Simulation summary

N2H4 adsorbed on Ir(100) was studied in rev-vdW-DF2, where its change in zero-point energy upon adsorption equals 0.09 eV, its q_Bader(ads) equals 0.30 e, its Δφ on adsorption at 1.19 nm² per adsorbate equals -1.38 eV and its highest harmonic vibrational frequency of the adsorbate equals 3344 1/cm.

AlF3 on Pt(111) was studied in rev-vdW-DF2, where its change in zero-point energy upon adsorption equals 0.01 eV, its q_Bader(ads) equals -0.02 e, its Δφ on adsorption at 1.29 nm² per adsorbate equals 0.68 eV and its highest harmonic vibrational frequency of the adsorbate equals 830 1/cm.

Zr(N(CH3)2)4 adsorbed on Al-terminated D023-ZrAl3(110) was studied in rev-vdW-DF2, where its change in zero-point energy upon adsorption equals 0.15 eV, its q_Bader(ads) equals -0.75 e, its Δφ on adsorption at 2.45 nm² per adsorbate equals -0.56 eV and its highest harmonic vibrational frequency of the adsorbate equals 3012 1/cm.

the SiCl3F adsorbate on the Co/Si-terminated CoSi2(110) facet was studied in rev-vdW-DF2, where its change in zero-point energy upon adsorption equals 0.02 eV, its q_Bader(ads) equals -0.03 e, its Δφ on adsorption at 1.21 nm² per adsorbate equals -0.07 eV and its highest harmonic vibrational frequency of the adsorbate equals 900 1/cm.

[CH3][N]1[SiH]2[N]([CH3])[C]12[CH3] adsorbed on Ni/Si-terminated NiSi(010) (axes b < a < c) was studied in rev-vdW-DF2 (remark: a pose with a barely broken bond is lower; some starts fell apart, so it may be short-lived), where its change in zero-point energy upon adsorption equals 0.05 eV, its q_Bader(ads) equals -0.66 e, its Δφ on adsorption at 1.16 nm² per adsorbate equals -0.90 eV and its highest harmonic vibrational frequency of the adsorbate equals 3033 1/cm.

Within rev-vdW-DF2, HCOOH on Rh(100) is found to have a change in zero-point energy upon adsorption of 0.01 eV, a q_Bader(ads) of -0.02 e, a Δφ on adsorption at 1.16 nm² per adsorbate of -0.57 eV and a highest harmonic vibrational frequency of the adsorbate of 3009 1/cm.

Within rev-vdW-DF2, CF2C(OH)CHC(CF3)OH* on Al/Cu-terminated η2-CuAl(001), Miller indices in the b < c < a setting is found to have a change in zero-point energy upon adsorption of -0.05 eV, a q_Bader(ads) of -1.71 e, a Δφ on adsorption at 1.48 nm² per adsorbate of 0.68 eV and a highest harmonic vibrational frequency of the adsorbate of 3360 1/cm.

Within rev-vdW-DF2, C2H6 adspecies on the Al termination of NiAl(100) is found to have a change in zero-point energy upon adsorption of 0 eV, a q_Bader(ads) of -0.06 e, a Δφ on adsorption at 1.0 nm² per adsorbate of -0.15 eV and a highest harmonic vibrational frequency of the adsorbate of 3010 1/cm.